We ran HSE06+D3 on CdBr2 (P63mc) and found that its net magnetization is 0.00 μB/atom.
When orthorhombic Ca₃ZnGe₃ (Imm2, #44) is calculated with r²SCAN, the net magnetization is 0.00 μB/atom.
When orthorhombic KSrVO₄ (P2₁2₁2₁, #19) is calculated with r²SCAN+rVV10, the net magnetization is 0.00 μB/atom.
We ran r²SCAN0 on scheelite LiYF₄ and found that its net magnetization is 0.00 μB/atom.
We ran r²SCAN+rVV10 on zinc-blende CdSe (F4̄3m, #216) and found that its net magnetization is 0.00 μB/atom.
We ran PBEsol on tetragonal PbTiO₃ and found that its net magnetization is 0.00 μB/atom.
We ran rev-vdW-DF2 on trigonal Sb₂Se (P3̄m1, #164) and found that its net magnetization is 0.00 μB/atom.
When monoclinic NdBrF₂ (P2₁/m, #11) is calculated with r²SCAN+rVV10 (remark: 4f moments left out), the net magnetization is 0.00 μB/atom.
When Li2NiF4 (Imma) is calculated with r²SCAN+U, the net magnetization is 0.00 μB/atom.
When Pd5Al6 (P-3m1) is calculated with r²SCAN, the net magnetization is 0.00 μB/atom.
We ran r²SCAN on α-Na₂PtO₃ and found that its net magnetization is 0.00 μB/atom.
We ran r²SCAN on rhombohedral W₆Ni₇ (R3̄m, #166) (remark: the magnetic order is undecided) and found that its net magnetization is 0.23 μB/atom.